Calculated properties

- Mo(110) (clean surface), reaction [C6H17N2Si]* + HfCl4 → Cl* + [C6H17N2Si]HfCl3* at a full inhibitor layer of bis(dimethylamino)dimethylsilane (bound by SiMe2(NMe2)2 → SiC6H17N2* + ½ H2; 2.0 per nm²), A = 1.54 nm², P = 10 Pa: transition-state theory on optB88-vdW//r2SCAN+rVV10 (remark: not checked against measurements; an unconfirmed saddle; the product can fall back, so it assumes a further step that takes 1 s; with estimated vibrations) base-10 logarithm of the per-site net rate in s⁻¹ at 150 °C, assuming no competing reactions -4.1, base-10 logarithm of the per-site net rate in s⁻¹ at 250 °C, assuming no competing reactions -4.8, base-10 logarithm of the per-site net rate in s⁻¹ at 350 °C, assuming no competing reactions -6.2
- amorphous Si3N4 with 4.3 NH2 and 4.3 NH per nm², reaction N-H* + MoO2Cl2 → N-MoO2Cl* + HCl at a full inhibitor layer of 1,2,4-triazole (bound by triazole + NH2* → C2H2N3* + NH3; 3.4 per nm²), 1.16 nm² cell, gas at 10 Pa: transition-state theory on r2SCAN+rVV10 (remark: not checked against measurements; its edge-sharing tetrahedra may be unusually reactive; one patch of a glass that a learned potential made; other bonds change too; the slab has a lower form; with estimated vibrations) base-10 logarithm of the per-site net rate in s⁻¹ at 250 °C, assuming no competing reactions -4.8, base-10 logarithm of the per-site net rate in s⁻¹ at 400 °C, assuming no competing reactions -3.9, base-10 logarithm of the per-site net rate in s⁻¹ at 550 °C, assuming no competing reactions -3.2
- Cu(111) (clean surface), reaction [C5H4N]* + MoO2Cl2 → Cl* + [C5H4N]MoO2Cl* at a full inhibitor layer of pyridine (bound by pyridine → C5H4N* + ½ H2; 4.7 per nm²), A = 1.48 nm², P = 10 Pa: transition-state theory on optB88-vdW//r2SCAN+rVV10 (remark: not checked against measurements; from a constrained structure, not a true saddle; the adsorbed precursor is ionized, so this holds only at about one per cell; the product can fall back, so it assumes a further step that takes 1 s; with estimated vibrations) base-10 logarithm of the per-site net rate in s⁻¹ at 250 °C, assuming no competing reactions -17.2, base-10 logarithm of the per-site net rate in s⁻¹ at 400 °C, assuming no competing reactions -16.2, base-10 logarithm of the per-site net rate in s⁻¹ at 550 °C, assuming no competing reactions -15.5
- OH-terminated amorphous SiO2 (4.1 OH nm⁻²), reaction Mo(MeCp)(CO)2(NO) → Mo(MeCp)(CO)(NO)* + CO (Mo(MeCp)(CO)2(NO) = dicarbonyl(methylcyclopentadienyl)(nitrosyl)molybdenum), A = 1.45 nm², P = 10 Pa: transition-state theory on r2SCAN+rVV10 (remark: this method missed its lab check on sticking probabilities; a lower path may exist; one patch of a glass that a learned potential made; the slab has a lower form; with estimated vibrations) base-10 logarithm of the per-site net rate in s⁻¹ at 150 °C, assuming no competing reactions -11.9, base-10 logarithm of the per-site net rate in s⁻¹ at 250 °C, assuming no competing reactions -10.0, base-10 logarithm of the per-site net rate in s⁻¹ at 350 °C, assuming no competing reactions -8.7, base-10 logarithm of the per-site net rate in s⁻¹ at 450 °C, assuming no competing reactions -7.8